HfCl4 adsorbed on a full inhibitor layer of butanal (bound by butanal → C4H8O*; 0.9 per nm²) on a-Si3N4 with 4.3 NH2/nm² and 4.3 NH/nm² (1.16 nm² cell) was studied in transition-state theory on ωB97M-V//r2SCAN+rVV10 (remark: not checked against measurements; one patch of a glass that a learned potential made; the slab has a lower form; with estimated vibrations), where its Arrhenius activation energy of molecular desorption (250 °C) equals 2.06 eV, its log10 of the rate constant of molecular desorption in s⁻¹ (150 °C) equals -5.7, its log10 of the rate constant of molecular desorption in s⁻¹ (250 °C) equals -1.0 and its log10 of the rate constant of molecular desorption in s⁻¹ (350 °C) equals 2.2.
H2O adsorbed on a full inhibitor layer of bis(dimethylamino)dimethylsilane (bound by SiMe2(NMe2)2 + H* → SiC4H12N* + C2H7N; 2.1 per nm²) on OH-terminated amorphous SiO2 (4.1 OH nm⁻²) (1.45 nm² cell) was studied in transition-state theory on HSE06-D3(BJ)//r2SCAN+rVV10 (remark: r2SCAN+rVV10 missed its lab check on layers' densities and losses; one patch of a glass that a learned potential made; the slab has a lower form), where its Arrhenius activation energy of molecular desorption (250 °C) equals 0.52 eV, its log10 of the rate constant of molecular desorption in s⁻¹ (150 °C) equals 10.8, its log10 of the rate constant of molecular desorption in s⁻¹ (250 °C) equals 12.0 and its log10 of the rate constant of molecular desorption in s⁻¹ (350 °C) equals 12.8.
Within transition-state theory on optB88-vdW//r2SCAN+rVV10, MoCl5 adsorbed on a full inhibitor layer of 1-hexyne (bound by BuCCH → C6H9* + ½ H2; 5.6 per nm²), less one molecule per cell, on TiN(100) (clean surface) (1.78 nm² cell) (remark: not checked against measurements; the adsorbed precursor is ionized, so this holds only at about one per cell; with estimated vibrations) is found to have a Arrhenius activation energy of molecular desorption (400 °C) of 1.45 eV, a log10 of the rate constant of molecular desorption in s⁻¹ (250 °C) of 2.8, a log10 of the rate constant of molecular desorption in s⁻¹ (400 °C) of 6.0 and a log10 of the rate constant of molecular desorption in s⁻¹ (550 °C) of 7.9.
Within transition-state theory on rev-vdW-DF2//r2SCAN+rVV10, bis(cyclopentadienyl)dihydridomolybdenum adsorbed on a full inhibitor layer of bis(dimethylamino)dimethylsilane (bound by SiMe2(NMe2)2 + H* → SiC4H12N* + C2H7N; 1.8 per nm²) on OH-terminated amorphous Al2O3 (7.2 OH nm⁻²) (1.11 nm² cell) (remark: not checked against measurements; one patch of a glass that a learned potential made; the slab has a lower form; with estimated vibrations) is found to have a Arrhenius activation energy of molecular desorption (250 °C) of 0.43 eV, a log10 of the rate constant of molecular desorption in s⁻¹ (150 °C) of 11.9 and a log10 of the rate constant of molecular desorption in s⁻¹ (250 °C) of 12.9.
Within transition-state theory on ωB97M-V//r2SCAN+rVV10, bis(cyclopentadienyl)dimethylhafnium adsorbed on a full inhibitor layer of (dimethylamino)trimethylsilane (bound by SiMe3(NMe2) + H* → SiC3H9* + C2H7N; 2.5 per nm²), less one molecule per cell, on OH-terminated amorphous HfO2 (6.7 OH nm⁻²) (1.19 nm² cell) (remark: not checked against measurements; one patch of a glass that a learned potential made; with estimated vibrations) is found to have a Arrhenius activation energy of molecular desorption (250 °C) of 1.13 eV, a log10 of the rate constant of molecular desorption in s⁻¹ (150 °C) of 4.3, a log10 of the rate constant of molecular desorption in s⁻¹ (250 °C) of 6.9 and a log10 of the rate constant of molecular desorption in s⁻¹ (350 °C) of 8.6.
(cyclopentadienyl)tris(dimethylamido)hafnium adsorbed on a full inhibitor layer of HCOOH (bound by HCOOH → CHO2* + ½ H2; 7.4 per nm²), less one molecule per cell, on bare (110) face of tungsten (1.48 nm² cell) was studied in transition-state theory on rev-vdW-DF2//r2SCAN+rVV10 (remark: not checked against measurements; with estimated vibrations), where its Arrhenius activation energy of molecular desorption (250 °C) equals 0.74 eV, its log10 of the rate constant of molecular desorption in s⁻¹ (150 °C) equals 10.2, its log10 of the rate constant of molecular desorption in s⁻¹ (250 °C) equals 11.9 and its log10 of the rate constant of molecular desorption in s⁻¹ (350 °C) equals 13.1.
Tricarbonyl(trimethylenemethane)ruthenium adsorbed on a full inhibitor layer of acetic acid (bound by AcOH + OH* → C2H3O2* + H2O; 4.5 per nm²), less one molecule per cell, on hydroxylated monoclinic ZrO2(-111), with 4.5 bridging OH per nm² (1.33 nm² cell) was studied in transition-state theory on HSE06-D3(BJ)//r2SCAN+rVV10 (remark: not checked against measurements; with estimated vibrations), where its Arrhenius activation energy of molecular desorption (250 °C) equals 0.89 eV, its log10 of the rate constant of molecular desorption in s⁻¹ (150 °C) equals 6.9, its log10 of the rate constant of molecular desorption in s⁻¹ (250 °C) equals 9.0 and its log10 of the rate constant of molecular desorption in s⁻¹ (350 °C) equals 10.3.
Within transition-state theory on rev-vdW-DF2//r2SCAN+rVV10, (diisopropylamino)silane adsorbed on bare (110) face of molybdenum (1.12 nm² cell) (remark: this method missed its lab check on desorption) is found to have a Arrhenius activation energy of molecular desorption (250 °C) of 2.90 eV, a log10 of the rate constant of molecular desorption in s⁻¹ (150 °C) of -16.0, a log10 of the rate constant of molecular desorption in s⁻¹ (250 °C) of -9.4, a log10 of the rate constant of molecular desorption in s⁻¹ (350 °C) of -4.9 and a log10 of the rate constant of molecular desorption in s⁻¹ (450 °C) of -1.7.
Within transition-state theory on optB88-vdW//r2SCAN+rVV10, bis(ethylbenzene)molybdenum adsorbed on bare (0001) face of ruthenium (1.01 nm² cell) (remark: not checked against measurements; a structure isn't fully relaxed; crowded by its periodic images; the adsorbed molecule has a nearly broken bond) is found to have a Arrhenius activation energy of molecular desorption (250 °C) of 2.81 eV, a log10 of the rate constant of molecular desorption in s⁻¹ (150 °C) of -15.0, a log10 of the rate constant of molecular desorption in s⁻¹ (250 °C) of -8.5, a log10 of the rate constant of molecular desorption in s⁻¹ (350 °C) of -4.2 and a log10 of the rate constant of molecular desorption in s⁻¹ (450 °C) of -1.1.